Simulation summary

orthorhombic V2Rh3Pt (space group #65); AM05 (remark: doubtful: it includes the strain energy of another functional's geometry); formation energy per atom: -0.42 eV/atom
monoclinic HfCr2TiN2 (space group #6); WC (remark: doubtful: it includes the strain energy of another functional's geometry); formation energy per atom: -0.88 eV/atom
rhombohedral Sc4RuPd2Zn (space group #166); HSE06; formation energy per atom: -0.83 eV/atom
Fe2CoPt3 (space group Cmmm); PET-OMat-S (machine-learned potential); formation energy per atom: -0.20 eV/atom